SnSi3C2Ge2 (space group Pmm2), +3% biaxial strain in the (001) plane
functional: GGA-PBEsol
near-Fermi-level density of states (DOS, window half-width ≈ 0.2 eV): 0.232 states/eV per atom
E_strained − E_unstrained: 15.88 meV/atom
⟨σ∥⟩ (tension positive): 4.877 GPa

TaW4CN4 (space group P-6m2), (0001) biaxial strain, ε∥ = +3%, ε⊥ = 0
functional: LDA (VWN)
remark: doubtful: the k-mesh, or the interpolation on it, may be too coarse
near-Fermi-level density of states (DOS, window half-width ≈ 0.2 eV): 0.426 states/eV per atom

Cr4MoCAs4 (space group P3m1), fixed W4MoCAs4 cell
functional: GGA-PBEsol
near-Fermi-level density of states (DOS, window half-width ≈ 0.2 eV): 0.819 states/eV per atom
spin polarisation in the vicinity of the Fermi level: 9.94 %
maximum local spin moment: 2.258 μ_B

CaZrPd4Bi2 (space group R-3m), pressurized to 2 GPa
functional: GGA-PBEsol
near-Fermi-level density of states (DOS, window half-width ≈ 0.2 eV): 0.258 states/eV per atom

ordered Hf1.5Ti1.5C2 (space group P3m1), pressurized to 8 GPa
functional: TPSS
near-Fermi-level density of states (DOS, window half-width ≈ 0.2 eV): 0.408 states/eV per atom

B1 ZnTe
functional: GGA-PBEsol
near-Fermi-level density of states (DOS, window half-width ≈ 0.2 eV): 0.492 states/eV per atom
mean Fermi speed: 6.839 10⁵ m/s

perovskite-type Mn4C (space group Pm-3m)
functional: optB86b-vdW
remark: doubtful
near-Fermi-level density of states (DOS, window half-width ≈ 0.2 eV): 0.810 states/eV per atom
maximum local spin moment: 3.159 μ_B

RhAl4 (space group I4/m)
functional: GGA-PBE
near-Fermi-level density of states (DOS, window half-width ≈ 0.2 eV): 0.350 states/eV per atom

Hf3Bi (space group P6_3/mmc)
functional: r²SCAN
near-Fermi-level density of states (DOS, window half-width ≈ 0.2 eV): 1.168 states/eV per atom

Ba2TiRuO6 (space group Amm2)
functional: GGA-PBE
near-Fermi-level density of states (DOS, window half-width ≈ 0.2 eV): 0.380 states/eV per atom
spin polarisation in the vicinity of the Fermi level: 17.73 %

Ge6O (space group P-31m), at 20 GPa
functional: GGA-PBE
remark: doubtful: the k-mesh, or the interpolation on it, may be too coarse
near-Fermi-level density of states (DOS, window half-width ≈ 0.2 eV): 0.414 states/eV per atom

ordered Nb0.5Ta0.5C (space group R-3m), fixed HfTaC2 cell
functional: GGA-PBEsol
near-Fermi-level density of states (DOS, window half-width ≈ 0.2 eV): 0.379 states/eV per atom

IrRh2Sn (space group I4/mmm), under uniaxial strain of +2.4% in the [001] direction
functional: r²SCAN
near-Fermi-level density of states (DOS, window half-width ≈ 0.2 eV): 1.136 states/eV per atom
mean Fermi speed: 2.350 10⁵ m/s
E_strained − E_unstrained: 6.208 meV/atom
axial stress under uniaxial loading (tensile positive): 5.558 GPa

ordered Ba0.5Ca0.5CrO3 (space group P4/mmm), (001)-plane biaxial strain: -1%
functional: GGA-PBEsol
remark: not the ground state
near-Fermi-level density of states (DOS, window half-width ≈ 0.2 eV): 0.736 states/eV per atom
spin polarisation in the vicinity of the Fermi level: 82.65 %
⟨σ∥⟩ (tension positive): -1.819 GPa

MoPI (space group P-6m2), pressurized to 2 GPa
functional: rev-vdW-DF2
near-Fermi-level density of states (DOS, window half-width ≈ 0.2 eV): 0.748 states/eV per atom

CaF2-type NiSi2
functional: PW91
near-Fermi-level density of states (DOS, window half-width ≈ 0.2 eV): 0.294 states/eV per atom
mean Fermi speed: 6.703 10⁵ m/s